First-principles data

At the r2SCAN on HSE06 geometries level, a hydrogen interstitial paired with titanium on the aluminum site in w-AlN (spin-1/2 center with charge -1, near-Cs symmetry) shows a total spin-up minus spin-down population of the Al atoms of 0.06 electrons, a total spin-up minus spin-down population of the H atoms of 0.04 electrons, a total spin-up minus spin-down population of the N atoms of 0.09 electrons and a total spin-up minus spin-down population of the Ti atoms of 0.81 electrons.